Calculated properties

Ta₂W₃Co₄ in P3̄m1 (same cell size and shape as Ta₂W₃Mo₄) was studied in r²SCAN, where its near-Fermi-level density of states (DOS, window half-width ≈ 0.2 eV) equals 0.546 states/eV per atom, its spin polarization P close to the Fermi level equals 20.02 % and its largest local spin magnetic moment μ_spin equals 1.949 μB.
cubic CaVO3 in Pm-3m was studied in GGA-PBEsol, where its near-Fermi-level density of states (DOS, window half-width ≈ 0.2 eV) equals 0.302 states/eV per atom, its spin polarization P close to the Fermi level equals 9.32 % and its largest local spin magnetic moment μ_spin equals 0.206 μB.
Within HSE, L12 Pt3Ag in Pm-3m (+1.5% uniaxial strain along [111]) is found to have a near-Fermi-level density of states (DOS, window half-width ≈ 0.2 eV) of 0.552 states/eV per atom.
MnB₄ in Immm (+4.5% shear deformation between [001] and [100]) was studied in r2SCAN+SOC, where its near-Fermi-level density of states (DOS, window half-width ≈ 0.2 eV) equals 0.099 states/eV per atom, its largest local spin magnetic moment μ_spin equals 0.717 μB and its largest magnitude of the atomic orbital moment μL equals 0.001 μB.
YUO₄ in P4/mmm (+2.4% biaxial (001) strain at constant perpendicular cell length) was studied in MGGAC (remark: doubtful), where its near-Fermi-level density of states (DOS, window half-width ≈ 0.2 eV) equals 0.157 states/eV per atom and its spin polarization P close to the Fermi level equals 100 %.
Mg4RhPd2Ag in R-3m (on the lattice of Mg4RhNi2Ag) was studied in r²SCAN, where its near-Fermi-level density of states (DOS, window half-width ≈ 0.2 eV) equals 0.403 states/eV per atom.
Within r²SCAN, KTcCl₆ in R3̄m (+2.25% shear deformation between [11̄00] and [112̄0]) is found to have a near-Fermi-level density of states (DOS, window half-width ≈ 0.2 eV) of 1.372 states/eV per atom, a strain energy of 0.082 meV atom⁻¹ and a shearing stress of 0.053 GPa.
Within HSE, SnSeTe in C2/m ((100) biaxial strain, ε = -1%) (remark: doubtful: the average over energy may be far from the value at the Fermi level itself, and can even change the other way) is found to have a near-Fermi-level density of states (DOS, window half-width ≈ 0.2 eV) of 0.274 states/eV per atom.
Cr4Co2CAs in P-3m1 was studied in DFT-LDA, where its near-Fermi-level density of states (DOS, window half-width ≈ 0.2 eV) equals 1.090 states/eV per atom.
TaMoSi in P6̄2m was studied in DFT-LDA, where its near-Fermi-level density of states (DOS, window half-width ≈ 0.2 eV) equals 0.368 states/eV per atom.
Within r²SCAN, LaPd4Al3 in C2/m (+1% biaxial strain in the (0001) plane) is found to have a near-Fermi-level density of states (DOS, window half-width ≈ 0.2 eV) of 0.457 states/eV per atom, a strain energy of 2.229 meV atom⁻¹ and an average in-plane stress (σxx + σyy)/2 (tensile > 0) of 2.133 GPa.
Within mBEEF, MnGa₂Al₆ in P6̄2m (+1% strain applied along the [0001] axis) is found to have a near-Fermi-level density of states (DOS, window half-width ≈ 0.2 eV) of 0.311 states/eV per atom, a strain energy of 0.711 meV atom⁻¹ and a uniaxial normal stress (compression negative) of 0.814 GPa.
CuAlOSe in P4/nmm was studied in DFT-LDA, where its near-Fermi-level density of states (DOS, window half-width ≈ 0.2 eV) equals 0.253 states/eV per atom.
Within HSE12, Ta2AuAl in I4/mmm is found to have a near-Fermi-level density of states (DOS, window half-width ≈ 0.2 eV) of 0.303 states/eV per atom and an average band velocity magnitude at EF of 7.817 10⁵ m/s.
Within HSE, Pd3InSn2 in P6/mmm is found to have a near-Fermi-level density of states (DOS, window half-width ≈ 0.2 eV) of 0.186 states/eV per atom.
Within GGA-PBEsol, AgAl₃ in P6₃/mmc (same cell size and shape as RuAl₃) is found to have a near-Fermi-level density of states (DOS, window half-width ≈ 0.2 eV) of 0.438 states/eV per atom, a C11 of 177.3 GPa, a C12 of 221.8 GPa, a C13 of 101.8 GPa, a C33 of 190.4 GPa and a C44 of 8.42 GPa.
rock-salt YSe in Fm3̄m (under 1.5 GPa pressure) was studied in rSCAN, where its near-Fermi-level density of states (DOS, window half-width ≈ 0.2 eV) equals 0.479 states/eV per atom and its average band velocity magnitude at EF equals 8.750 10⁵ m/s.
cubic BaPbO₃ in Pm3̄m was studied in DFT-LDA, where its near-Fermi-level density of states (DOS, window half-width ≈ 0.2 eV) equals 0.389 states/eV per atom.
LaAg₂GeSb in P4/nmm was studied in PBEsol+SOC, where its near-Fermi-level density of states (DOS, window half-width ≈ 0.2 eV) equals 0.179 states/eV per atom.
CrTi₃C₂N₂ in P3m1 was studied in r²SCAN, where its near-Fermi-level density of states (DOS, window half-width ≈ 0.2 eV) equals 0.602 states/eV per atom, its polycrystalline shear modulus in the Voigt-Reuss-Hill approximation equals 132.0 GPa, its Young's modulus (Voigt–Reuss–Hill average) equals 340.4 GPa, its C11 equals 452.8 GPa, its C12 equals 114.0 GPa and its C13 equals 182.2 GPa.
TaSn₂SSe₅ in P3m1 was studied in DFT-LDA, where its near-Fermi-level density of states (DOS, window half-width ≈ 0.2 eV) equals 0.283 states/eV per atom.
Within BEEF-vdW, ordered Mg₀.₆₂₅Hg₀.₃₇₅ in Cmmm is found to have a near-Fermi-level density of states (DOS, window half-width ≈ 0.2 eV) of 0.336 states/eV per atom.
WV₂S₄Se₂ in P3m1 was studied in rev-vdW-DF2, where its near-Fermi-level density of states (DOS, window half-width ≈ 0.2 eV) equals 0.468 states/eV per atom, its spin polarization P close to the Fermi level equals -41.30 % and its largest local spin magnetic moment μ_spin equals 0.726 μB.
MoNiCu5 in Cm (on the lattice of CoNiCu5) was studied in r²SCAN, where its near-Fermi-level density of states (DOS, window half-width ≈ 0.2 eV) equals 0.658 states/eV per atom.
Within MS2, Mo₂Ir₃Co₃ in P6̄m2 is found to have a near-Fermi-level density of states (DOS, window half-width ≈ 0.2 eV) of 0.461 states/eV per atom, a spin polarization P close to the Fermi level of 13.15 % and a largest local spin magnetic moment μ_spin of 1.421 μB.
Within optB88-vdW, NbRu₂Pt in P4/mmm is found to have a near-Fermi-level density of states (DOS, window half-width ≈ 0.2 eV) of 0.797 states/eV per atom and an average band velocity magnitude at EF of 4.622 10⁵ m/s.
Within WC, Cu (+3% strain applied along the [001] axis) is found to have a near-Fermi-level density of states (DOS, window half-width ≈ 0.2 eV) of 0.294 states/eV per atom and an average band velocity magnitude at EF of 11.14 10⁵ m/s.
W3Ru2 in R-3m was studied in r²SCAN, where its near-Fermi-level density of states (DOS, window half-width ≈ 0.2 eV) equals 0.666 states/eV per atom.
WSeTe in P3m1 was studied in DFT-LDA, where its near-Fermi-level density of states (DOS, window half-width ≈ 0.2 eV) equals 0.363 states/eV per atom.
Within optB88-vdW, Ba2Pt6Si in C2/m is found to have a near-Fermi-level density of states (DOS, window half-width ≈ 0.2 eV) of 0.319 states/eV per atom.
Within DFT-LDA, Pt2Ni2GeSi3 in Pm is found to have a near-Fermi-level density of states (DOS, window half-width ≈ 0.2 eV) of 0.257 states/eV per atom.
NbMoW₅ in Cm was studied in WC, where its near-Fermi-level density of states (DOS, window half-width ≈ 0.2 eV) equals 0.422 states/eV per atom.